According to r2SCAN, Si substituting for Mo at the coincidence interface of tetragonal MoSi2(110) with β-Si3N4(0001) (antisite replacing Mo, d = 2.0 Å from the interface plane, antisite density 1/0.53 nm⁻², coincidence cell 3:1, twist 29.9°, ε(Si₃N₄) = 3.1%, 2.8%) (remark: not checked against measurements; an idealized interface, with no sites tried inside the Si3N4; the two sides sheared, so it depends on the coverage; the antisite atom relaxes over 1 Å off that site) has a solute segregation energy, referenced to a substitutional site in bulk MoSi₂ (negative values favour segregation) of -2.98 eV. At the r2SCAN on HSE06 geometries level, the Hᵢ-Nᵢ complex in m-hafnium dioxide (spin-1/2 center with charge -1 and roughly C1 symmetry) (remark: this charge is never the stable one) shows a N↑ − N↓ summed over all H atoms of 0.02 electrons, a N↑ − N↓ summed over all Hf atoms of 0.03 electrons, a N↑ − N↓ summed over all N atoms of 0.55 electrons and a N↑ − N↓ summed over all O atoms of 0.41 electrons. At the r2SCAN-D4/SMD//B3LYP-D4 with no outer waters and a literature proton hydration energy level, the reaction [CdF(H₂O)₅]⁺ ⇌ [CdF(OH)(H₂O)₃] + H₂O + H⁺ in aqueous solution (remark: the same calculation in ωB97M-V/SMD missed its lab check; the method's mean absolute error on like measurements is 4.0 log units; a structure keeps a stray imaginary mode) shows a pK_a at 25 °C of 11.2. At the HSE06 level, a vacancy of In in InGaZnO4 (space group P2/m) (with its cations ordered, on the In site with 6 O neighbours at a mean 2.19 Å, net spin 2 μB at charge -1 and 1 μB at charge -2) (remark: one charge is never the lowest (negative U); from an extrapolated curve; such values missed their lab check) shows a lattice relaxation energy in charge state -1, starting from the relaxed structure of charge state -2 of 1.03 eV and a Huang–Rhys factor S for relaxation in charge state -1 from the geometry of charge state -2 of 32. According to r2SCAN, Si-site As impurity at the 30-degree Shockley partial dislocation in elemental silicon (Si) (space group Fd3̄m, cubic) (Burgers vector 1/6⟨112⟩, line along ⟨110⟩, glide plane (111), core structure: glide set, with its core atoms paired along the line, one defect per 15.4 Å of line) has a d_min(As–X) in bulk, X = any neighboring atom, charge state +1 of 2.42 angstrom and a Löwdin atomic charge on As in the bulk (q = +1) of 0.04 e. According to r2SCAN+rVV10, the reaction BH3(g) → BH2* + H* (dissociative adsorption) at the two atoms of one dimer (bare Si and bare Si) on clean Si(001)-2×1, with one C atom in the nearest like top site that isn't bonded to the site (2.36 nm² cell) has a B-Si internuclear distance across the new bond in the optimized product structure of 1.95 angstrom and a H-Si internuclear distance across the new bond in the optimized product structure of 1.50 angstrom. According to PBEsol on HSE06 geometries, V(O) in rutile titania (space group P4₂/mnm, tetragonal) (charge 0, spin 1, about C1 symmetry, nucleus: O with 3 Ti at 1.87 to 2.00 Å, 4.04 Å from the atom with the most spin) (remark: the sign means little, as η is near 1) has an electric quadrupole interaction constant eQV_zz/h of O-17 of -1.13 MHz. According to RPBE//r2SCAN+rVV10, the reaction Hacac → C5H7O2* + H* (by C-H scission; Hacac = acetylacetone (enol)) on Mo(110) (clean surface) (simulation cell cross-section 1.12 nm²) (remark: not checked against measurements) has an E(adsorbed products) − E(separated reactants), with the surface annealed of -1.12 eV. According to CCSD(T)//PBE0-D3(BJ), the gas-phase reaction Ir(MeCp)(cod) → Ir(cod) + MeCp (cod: 1,5-cyclooctadiene) (remark: not checked against measurements) has a BDE at 298 K of 481.8 kJ mol⁻¹. According to B2GP-PLYP-D3(BJ)//ωB97X-D3(BJ), the gas-phase DEA reaction SbH₂(SiH₃) + e⁻ → SbH(SiH₃) + H⁻ (remark: not checked against measurements) has a thermodynamic threshold (T = 0 K) of 2.17 eV. At the r2SCAN+rVV10 level, Lu-substituted wurtzite GaN (16.7% cation-site substitution) ((0001)-oriented film at 0% biaxial strain, single Ga₄₀Lu₈N₄₈ special quasirandom structure, lowest unconstrained polarization-switching path found for 48 formula units) (remark: not checked against measurements) shows a ferroelectric switching barrier of 101.7 meV per formula unit. According to r2SCAN+rVV10, SiH3(NMe2) adsorbed on TiN(111), with a full layer of NH in the places of the next N (coverage 1.08 per nm², intact) (remark: an idealized termination) has a surface distortion energy of 0.01 eV, an adsorbate contribution to the deformation energy of 0.00 eV, an interaction energy of the strained adsorbate and surface in the distortion/interaction analysis of -0.49 eV and a non-local dispersion part of the adsorption energy of -0.33 eV. At the PBEsol level, polar orthorhombic (Pca21) Hf0.5Zr0.5O2 with Sc on 6.25% of the cation sites and compensating vacancies on 1.56% of the O sites ((111) film at +1% biaxial strain, one quasi-random Hf15Zr15Sc2O63 cell, uniform polarization reversal with the polar and spacer layers swapping roles) (remark: not checked against measurements) shows a ferroelectric switching barrier of 43.4 meV per formula unit, an energy difference between the reversed and initial states at fixed dopant positions of 9.6 meV per formula unit and a switched charge density along c divided by two (P_s) of 48.1 μC/cm2. At the optB88-vdW//rev-vdW-DF2 level, CH₂NH₂ dissociation into CH₂ and NH₂ on the Si-terminated (011) surface of PtSi (lattice axes b < a < c) (remark: the same calculation in rev-vdW-DF2 missed its lab check) shows a forward barrier E_a,fwd, referenced to the adsorbed reactant of 0.69 eV. At the ωB97X-D3(BJ) level, the product complex of the gas-phase ligand exchange Pt(MeCp)(CH3)3 + AlCl3 → Pt(MeCp)(CH3)2Cl + Al(CH3)Cl2 (spin-zero state) shows an Al–C distance (bond formed in the reaction) of 1.94 angstrom and a Mayer bond order for the aluminum–carbon bond established in the course of the reaction of 1.11. At the rev-vdW-DF2 level, atomic Ir adsorbed on Al/Ir-terminated IrAl(110) shows a smallest bond length between Ir of the adsorbate and Al of the surface of 2.33 angstrom and a shortest adsorbate-surface Ir-Ir bond length of 2.66 angstrom.